r2SCAN ΔSCF on HSE06 geometries predicts that a Ga atom (bonded to 3 N at 1.91 to 1.93 Å and 1 S at 2.23 Å; bonded to the added S; 1.7 Å into the GaN from the interface at the N face (000-1) of GaN) at an N dangling bond (backed by three Ga) with S in place of the N (charge +1; spin moment 1 μB; 0.6 Å into the GaN from the interface at the N face (000-1) of GaN) in a stack of Al₂SiO₅/GaN(0001) (remark: atoms' shifts narrowly missed their lab check; one small model of the interface; the mean of any spin-split line; its carriers may lie in a trap of the stack's own) has an E_B(Ga 2p) − ⟨E_B⟩(Ga 2p inside defect-free GaN) of 0.38 eV.
r2SCAN with a full core hole predicts that an O atom (neighbours In at 2.12 Å (which has 6 O), In at 2.15 Å (5 O), In at 2.18 Å (6 O)) in a-InZnO (In:Zn = 5:1) (quenched structure 1, no defects, broadening of 1 eV, energy axis shifted so the ZnO peak matches experiment) (remark: such values missed their lab check; a learned potential made the glass) has an O K-edge absorption onset at a cross section of 0.25 Mb of 530.84 eV, an O K-edge XAS intensity-weighted average energy (IWAE, 528–548 eV) of 538.06 eV, an energy of the 1st of 3 peaks in the oxygen K-edge X-ray absorption spectrum of 532.9 eV, an O K-edge photoabsorption peak location (no. 2 of 3) of 537.7 eV and an O K-edge absorption peak energy (3rd of 3 peaks) of 539.1 eV.
r2SCAN+rVV10 predicts that the band of the wag of SiH2 bonded to N and O (mixed with the C-C stretch of CH3 bonded to C; one mode per cell) at the reacting site after the step O-SiMe3* + SiH2(NEt2)2 → O-SiH2(NEt2)* + SiMe3(NEt2) (earlier: SiMe3(NMe2) binds at O-H and loses NMe2 as HNMe2) on hydroxylated (101) face of α-cristobalite SiO₂ with 4.9 OH nm⁻² present as single silanols (cell covering 1.6 square nanometres) (remark: the product may have lower forms) has a contribution of the assigned motion to the band of 37 %.
HSE06 predicts that an In–Sb defect pair (In_Sn–Sb_Sn) in cassiterite (tin dioxide) (charge +1, spin 1/2, about Cs symmetry, nucleus: Sn with 6 O at 2.05 to 2.08 Å, 4.77 Å from the atom with the most spin, mean of 2 alike) has a local spin population from Voronoi analysis of 0.000 electrons.
r²SCAN predicts that an In atom (with a share of the trapped electrons; neighbours O at 2.07, 2.12 and 2.13 Å; nearest metal In at 2.86 Å; 1.89 Å from the defect) at an O vacancy (charge 0; the missing O was bonded to 2 In and 2 Zn; nearest metals In at 1.9 Å, In at 1.9 Å, Zn at 2.2 Å, Zn at 2.3 Å and Ga at 3.4 Å) in amorphous InGaZnO4 (cooled at 3 K/ps) (remark: a learned potential made the glass) has an increase in s-electron count within the atomic sphere relative to the same atom without the defect of 0.11.
r2SCAN on HSE06 geometries gives Ag substituting for Ti (Ag_Ti) in tetragonal STO (charge -2, spin 1/2, about Ci symmetry, nucleus: Ti with 6 O at 1.84 to 2.01 Å, 3.89 Å from the atom with the most spin, mean of 2 alike) (remark: some of the distortion may be the host's own) a local spin population from Voronoi analysis of 0.023 electrons.
r2SCAN+rVV10 gives a surface O atom (bonded to 2 Al, and to Zn of the adsorbate; level with the adsorbate-free surface's top heavy atom; one of 2 alike) beside the adsorbed product of the step O-H* + O-ZnEt* → (O)2Zn* + C2H6 (earlier: ZnEt2 binds at O-H and loses Et as C2H6) on hydroxylated α-Al₂O₃(0001) surface with 15.3 bridging OH groups per nm² (adsorbed at an areal density of 0.73/nm²) (remark: the product may have lower forms) a minimum O–Al bond length of 1.76 Å, a maximum O–Al bond length of 1.87 Å and an oxygen–zinc bond distance to the adsorbate of 1.79 Å.
r2SCAN on HSE06 geometries predicts that a S–vacancy defect pair (S_O–V_O) in m-hafnia (charge -1, spin 1/2, on the O site with 3 Hf at a mean 2.08 Å and the O site with 3 Hf at a mean 2.08 Å, about C1 symmetry, nucleus: Hf with 7 O at 2.07 to 2.26 Å, 3.09 Å from the atom with the most spin) (remark: hardly checked against measurements for such a metal; this charge is never the stable one; the orbital term is left out, and may be large; the isotropic part lacks core polarization) has an isotropic hyperfine coupling constant of ¹⁷⁷Hf of -21.3 MHz and a ¹⁷⁷Hf dipolar HFC A_dip (A∥ = A_iso + 2A_dip) of 5.93 MHz.
optB88-vdW on rev-vdW-DF2 geometries gives an ordered monolayer of the alkyne C12H5F17 (R-C≡CH → RCC* + ½ H2, R = 1H,1H,2H,2H-perfluorodecyl) on pristine (110) facet of Ta (surface density 3.72 molecules per nm², 2 in each cell) (remark: this kind of calculation missed its lab check; such changes were mostly too negative; noisy by about 0.05 eV) a work function shift relative to the uncoated surface of 0.87 eV.
LAK on r2SCAN geometries gives an O atom (bonded to 2 In and 1 Ga; to 2 In and 2 Ga without the defect; 2.75 Å from the defect) at an O vacancy holding two H (charge 0; as two H on metals; the missing O was bonded to 3 Ga; nearest metals Ga at 2.1 Å, Ga at 2.3 Å, Ga at 2.9 Å, Zn at 3.0 Å and Ga at 3.2 Å) in amorphous In-Ga-Zn-O (In:Ga:Zn = 1:4:1) (remark: such values missed their lab check; a learned potential made the glass; includes a lasting rearrangement of the glass) a C_Q(¹⁷O) of 4.59 MHz.
r²SCAN predicts that Au (space group Fm-3m) (in tension along [100], other stresses relaxed) (remark: past the first instability in r2SCAN) has a transverse strain along [010] at 7.5% tensile strain of -3.0 %.
scalar-relativistic r2SCAN predicts that a free pair of neutral rhenium and iridium atoms (lowest electronic state found, unrestricted calculation) has a S² expectation value at an internuclear distance of 1.6 Å of 2.01, a S² expectation value at an internuclear distance of 1.8 Å of 2.01 and a S² expectation value at an internuclear distance of 2 Å of 6.05.
rev-vdW-DF2 predicts that MoO₃(ads) on Mo(111) (1.2 nm² of surface per periodic cell) (remark: at best metastable in rev-vdW-DF2) has a work function at a coverage of 5.0 per nm² of 5.95 eV and a mean net charge per adsorbate from Bader analysis, coverage 5.0 per nm² of -1.29 e.
r2SCAN ΔSCF on HSE06 geometries gives a Zn atom (bonded to 4 O at 1.83 to 2.08 Å; 4.0 Å from the defect's centre; 2.4 Å into the amorphous InGaZnO4 from the interface) at C on O's site with added H (charge +7; 4.6 Å into the amorphous InGaZnO4 from the interface) in a stack of a-Al₂O₃ on a-InGaZnO₄ (remark: atoms' shifts narrowly missed their lab check; one small model of the interface; includes a wider rearrangement of the stack; an unsure alignment; atoms move off their sites) a core-level shift (CLS) of Zn 2p from its mean binding energy inside the pristine (defect-free) amorphous InGaZnO₄ of 1.38 eV.
r2SCAN ΔSCF on r2SCAN+rVV10 geometries gives an F atom (bonded to B, and to Ga of the surface) of intact adsorbed BF3 on bare (101̄0) face of GaN (adsorbed at an areal density of 1.01/nm²) (remark: not checked against measurements; partly dissociated, with a bond stretched by over 18%) a F 1s XPS chemical shift referenced to the F atom bonded to B in the free BF₃ molecule of -4.02 eV, an initial-state component of the F 1s binding energy shift with respect to F bound to B in gaseous BF₃ of -1.08 eV and a core-hole screening part of the F 1s CLS relative to F bonded to B in an isolated BF₃ molecule of -2.94 eV.
PBEsol ΔSCF on HSE06+D3(BJ) geometries gives an O atom (bonded to 3 Hf at 2.09 to 2.18 Å; 1.1 Å from the defect's centre; 1.9 Å into the amorphous HfO2 from the interface) at an O vacancy (charge +2; 1.1 Å into the amorphous HfO2 from the interface) in a stack of amorphous HfO₂/monolayer WS₂ stack (remark: atoms' shifts narrowly missed their lab check; one small model of the interface; atoms move off their sites; the defect has rebonded away from its first site) a core-level shift (CLS) of O 1s from its mean binding energy inside the pristine (defect-free) amorphous HfO₂ of 0.39 eV, a ΔE_init(O 1s) relative to the mean binding energy inside defect-free a-HfO₂ of 0.53 eV and a total minus initial-state O 1s BE shift, both measured from the mean line inside the amorphous HfO₂ with the defect absent of -0.14 eV.
DD-r2SCAN predicts that C on O's site in wurtzite ZnO (space group P63mc) (net spin 0 μB at charge +6 and 1 μB at charge +5, in a metastable form at charge +6) (remark: one charge is never the lowest (negative U); an unsure charge correction; one vibration describes it poorly; from an extrapolated curve; such barriers missed their lab check, and real ones can be far lower) has a Marcus barrier for electron capture in charge state +6 of 0.07 eV and a Marcus hole-capture barrier, q = +5 of 0.00 eV.
RPBE gives an ordered alloy with oxygen at a site fraction x = 1/8 on the nitrogen sublattice of AlN (aluminum nitride) (space group P6₃mc) (wurtzite-type Al₈N₇O, charge-neutral Cm cell, (101̄0)[1̄21̄0] shear with the remaining stresses relaxed to zero) (remark: the structure may change to another form before the highest stress; may be of another magnetic state; the cell distorts with no load, and only one orientation of that was followed) a true shear stress τ at γ = 24.1% of 15.9 GPa, a true shear stress τ at γ = 25.8% of 15.7 GPa and a true shear stress τ at γ = 27.6% of 14.7 GPa.
HSE06 predicts that a Si•(O₂Si) dangling bond near the Si(110)/SiO₂ boundary (1.4 Å into the amorphous SiO2 from interface 1, total charge 0, reaction: Si-Cl + H2O → Si-OH + HCl) (remark: one path at one site in one model; a higher saddle may be missing; not checked against measurements) has a forward energy barrier of 1.10 eV and a barrier height for the reverse reaction of 1.10 eV.
r2SCAN + harmonic transition-state theory predicts that a Ge dangling bond (backed by two Ge and one O) near the interface of GeO2 on Ge(001) (0.9 Å into the Ge from interface 1, total charge 0, reaction: among the atoms of Ge-H + HCl, a step that breaks Ge-H and O-H and forms Ge-Cl and H-H) (remark: one path at one site in one model; a more direct path may be much lower; only H's modes are counted; no tunnelling; not checked against measurements) has a forward H/D kinetic isotope effect at 125 °C of 2.3 and a forward H/D kinetic isotope effect at 400 °C of 1.7.
r2SCAN + one-dimensional multiphonon theory with HSE06 coupling gives a Si–H defect pair (Si_C–Hᵢ) in 4H-silicon carbide (cubic-like C lattice site (k), N↑ − N↓ = 1 at charge 0 and 0 at charge -1 (moments in μB), local-minimum but not lowest-energy structure at charge 0) (remark: one charge is never the lowest (negative U); other routes probably dominate; such values missed their lab check badly, and real capture can be far faster) an electron capture cross-section σ_n at 300 K via direct multiphonon emission, defect charge q = 0 before capture of 6.6e-22 cm² and a σ_p (direct multiphonon, 300 K, q = -1) of 1.9e-18 cm².
GGA-PBEsol gives a 3-atom In cluster on the bare RuO₂(110) surface (most stable flat-lying geometry) (remark: the slab's magnetism may be an artefact) a shortest In-In distance in the cluster of 3.08 Å, a closest contact with a surface O atom of 2.12 Å, a cluster charge by Bader (QTAIM) partitioning of 2.03 e, a total Hirshfeld spin moment of the cluster of 0.0 Bohr magnetons and an E_adh, frozen free-cluster reference (positive = bound) of 6.27 eV.
DD-r2SCAN gives an Au–O defect pair (Au_Si–Oᵢ) in diamond cubic silicon (space group Fd3̄m) (overall spin moment 0 μB when the defect charge is +1, 1 μB when it is 0) (remark: from an extrapolated curve; such barriers missed their lab check, and real ones can be far lower) a classical activation energy for electron capture at charge +1, from the CC diagram of 1.63 eV.
r²SCAN gives an In atom (bonded to 5 O and 1 H; to 6 O without the defect; 2.27 Å from the defect) at an O vacancy holding one H (charge -1; as H on metal; the missing O was bonded to 3 In and 1 Zn; nearest metals In at 2.0 Å, Zn at 2.4 Å, In at 2.4 Å, In at 2.5 Å and Zn at 2.9 Å) in amorphous In-Ga-Zn oxide (In:Ga:Zn = 2:1:3) (remark: such values missed their lab check, which had only other elements; a learned potential made the glass; metals trap two of the electrons, and in HSE06 such forms are almost never as stable as charge +1; includes a lasting rearrangement of the glass) a ¹¹⁵In C_Q of -180 MHz and a quadrupolar asymmetry parameter η_Q of 0.69.
PBEsol on HSE06 geometries gives Mg on Hf's site next to W on Hf's site in HfZrO4 (space group Pc) (polar orthorhombic phase, Hf and Zr in alternate (001) planes, charge -1, spin 1/2, about C1 symmetry, nucleus: Zr with 7 O at 2.02 to 2.26 Å, 3.44 Å from the atom with the most spin) (remark: not checked against measurements; the sign means little, as η is near 1) a ⁹¹Zr quadrupole coupling constant C_Q of -22.1 MHz.
vdW-DF2 gives MoF₆/θ-TaN(0001) with a full monolayer of NH on the next-layer N positions (associative (non-dissociative) adsorption at 1.12 nm⁻²) (remark: an idealized termination; a bond of the surface opens) a shortest Mo(adsorbate)-Ta(surface) bond length of 2.73 Å.
r²SCAN gives calcium interstitial in amorphous HfO₂ (charge +2, Fermi level at the gap centre, ⟨lowest-energy site⟩ averaged over the simulation cells) (remark: not checked against measurements; a learned potential made the glass) a heat of solution relative to bulk Ca of -3.94 eV and a dissolution energy with respect to a free Ca atom of -6.05 eV.
rev-vdW-DF2 with HSE06 band edges gives W substituting for Al (W_Al) in ordered In₀.₅Al₀.₅P (space group P4̄m2) (Δμ_i = 0 for all elements, relative to the elemental phases) (remark: not checked against measurements) a defect formation energy with E_F halfway between the VBM and CBM of 3.59 eV and a most stable charge state with the Fermi level at midgap of 1 e.
B3LYP-D4/C-PCM gives the second transition state in the aqueous cleavage of the In-O bond of [In(OH)3-OSi(OH)3]⁻ (a cluster model of a silicate of In) by HF (3 further explicit waters, etchant at 1 mol/L, a path on which the metal first binds the new group; at this point: 2 H transfers) an imaginary frequency (absolute value) of 1156 cm-1.
rev-vdW-DF2 predicts that gaseous Ti(C12H28N2Si2)2 (C12H28N2Si2 has SMILES C[Si](C)(C)[N-]C1CCCCC1[N-][Si](C)(C)C) (from the crystal with space group P31, 3 formula units per primitive cell, hypothetical packing copied from the Zr analogue) has a μ of 0.00 D and an average Ti–N bond length of 1.930 Å.
rev-vdW-DF2//r2SCAN+rVV10 predicts that the removal of one surface atom as Ag(g) on initially bare Ag(111), after adsorbing 10.4 H per nm² (0.86 nm² cell) (remark: not checked against measurements; an upper bound) has an E_rem, lowest value among the sites found, any ligands sourced from the surface of 3.31 eV.
HSE06 predicts that a Ge vacancy near the interface of SiO2 on relaxed Si0.25Ge0.75(001) (4.7 Å into the Si0.25Ge0.75 from interface 2, at a site bonded to 3 Ge + 1 Si) (remark: one site in one model) has a total spin magnetic moment (q = -4) of 0.00 Bohr magnetons and a closest Ge–Ge distance across the vacancy at charge -4 of 3.03 Å.